| compound | space group | functional | result |
|---|---|---|---|
| Ag1 Ga8 Y2 | P4/mmm | DFT (r2SCAN) | reflectance (450 nm) 70 %; reflectance (550 nm) 70 %; reflectance (633 nm) 69 %; reflectance (650 nm) 68 % |
| As2 Au1 Sc1 | P4/nmm | DFT (r2SCAN) | density 8.70 g/cm³ |
| Nb2 W5 | R-3m | DFT (r2SCAN) | mean Bader basin volume (Nb) 13.8 Å³; mean Bader basin volume (W) 17.5 Å³ |
| Ca5 Y1 | Cm | DFT (r2SCAN) | formation energy 0.05 eV per atom |